* Ti3Fe2Pt [P4/mmm]: PBEsol ΔH_f -0.59 eV per atom
* BiPSe3 [#11]: HSE06 (remark: doubtful: it includes the strain energy of another functional's geometry) ΔH_f -0.08 eV per atom
* hafnium titanate [#115], constrained to the HfSnO4 lattice: PBE0 calculated direct band gap 4.536 eV
* BHfRh3 [#221]: WC bulk modulus B 245 GPa
* C8H10N2O3 [#9]: HSE06+D3(BJ) calculated E_gap 3.66 eV
* FeMnNi3 [#63], at p = 2.5 GPa: r²SCAN mean atomic volume 11.4 A^3/atom
* AuBiPb [#156], +2% biaxial strain parallel to (0001), zero out-of-plane strain: MS0 density of states within about 0.2 eV of the Fermi energy 0.413 states/eV per atom, average Fermi velocity 9.013 10⁵ m/s, average of the two in-plane principal stresses (tension taken as positive) 1.492 GPa
* Al8CaY3 [#160]: r²SCAN a-axis lattice constant 5.575 Å, lattice constant c 27.22 Å, crystallographic density D_x 3.553 g cm⁻³, ⟨d_NN⟩ 2.929 Å
* Al2BaGa2O7 [#155]: PBEsol effective mass of electrons 0.46 mₑ
* Ta2Co2AlBi [I-42d]: PBEsol effective mass of electrons 0.95 mₑ
* Br2CaO6 [#15]: DD-r2SCANH calculated E_gap 7.28 eV
* CdHg2MgSe4 [#2], +2.4% biaxial strain parallel to (010), zero out-of-plane strain: r²SCAN direction-averaged hole mass m_h (harmonic mean) 0.837 mₑ, energy difference ΔE with respect to the unstrained lattice 4.384 meV atom⁻¹, average of the two in-plane principal stresses (tension taken as positive) 1.113 GPa
* Br6K2Ta [#225]: r²SCAN a-axis lattice constant 10.48 Å, crystallographic density D_x 4.261 g cm⁻³, ⟨d_NN⟩ 2.814 Å, minimum first-shell distance around K 3.706 Å, longest center-to-vertex distance in the K coordination polyhedron 3.706 Å
* CoPd5 [#65], at p = 7.5 GPa: TPSS (remark: doubtful: the cells may be in different spin or electronic states, so their differences needn't come from the stated change) magnetic moment 0.62 Bohr magnetons per atom
* YNbN2 [P3m1], P3m1 order with 12% unlike pairs: MACE-MPA-0 (machine-learned potential) S-wave velocity of the polycrystalline material 4.260 km/s, θ_D from the mean sound velocity 607.5 K
* CuN2P [#122]: PBEsol+D3 mean atomic volume 9.5 A^3/atom
* Hf4MnRu [#59]: PBEsol mean atomic volume 17.6 A^3/atom
* BPd6Sc2 [#225]: v2-sregTM (remark: doubtful: the average over energy may be far from the value at the Fermi level itself, and can even change the other way) density of states within about 0.2 eV of the Fermi energy 0.706 states/eV per atom
* SnAu [R-3m]: HSE06 (remark: doubtful: it relaxed to a cell whose proportions differ from the given one's by over 8%) density of states within about 0.2 eV of the Fermi energy 0.352 states/eV per atom, average Fermi velocity 14.75 10⁵ m/s, total energy with respect to the P63/mmc structure 70.25 meV atom⁻¹
* S4VW [#12]: r2SCAN+D3(BJ) mean atomic volume 17.4 A^3/atom
* Al2AuLiSe4 [#121]: HSE03 effective mass of electrons 0.21 mₑ
* Zn2Si2PSb2As [C2]: HSE06 a-axis lattice constant 12.67 Å, unit-cell parameter b 5.833 Å, lattice constant c 5.745 Å, crystallographic density D_x 4.691 g cm⁻³, ⟨d_NN⟩ 2.403 Å, conventional unit cell angle β 116.6 deg
* Br7STa3 [#8], [010] axis strained uniaxially by -1.5%: HSE12 energy at which optical absorption first reaches 10 per micrometre 1.980 eV, optical reflectivity at a wavelength of 589 nm 25.50 %, refractive index at a wavelength of 589 nm 2.750, optical extinction coefficient at a wavelength of 589 nm 0.838, refractive index at a wavelength of 193 nm 2.297, optical extinction coefficient at a wavelength of 193 nm 0.808
* carbon ditelluride [#62]: HSE06+D3 calculated E_gap 1.60 eV